First-principles data

## orthorhombic B2 Ta1 W3 (Fmm2, #42)
r2SCAN results
energy of formation: -0.37 eV/atom

## tetragonal Re1 W4 (I4/mmm, #139)
PBEsol results
energy of formation: 0.05 eV/atom

## HfCoNi2Be2 (Cmmm)
r2SCAN results
energy of formation: -0.39 eV/atom

## ZrOsB (I41/amd)
r2SCAN results
energy of formation: -0.39 eV/atom

## hexagonal B1 Ge2 Hf3 Ti3 (P6̄2m, #189)
r2SCAN results
energy of formation: -0.70 eV/atom

## orthorhombic Nb3 Si4 Y2 (Pnma, #62)
r2SCAN results
energy of formation: -0.87 eV/atom

## rhombohedral Mo3 N2 (R3̄c, #167)
rev-vdW-DF2 results
energy of formation: -0.42 eV/atom

## cubic Al1 Mn3 Ni4 (Im3̄m, #229)
r2SCAN results
energy of formation: -0.37 eV/atom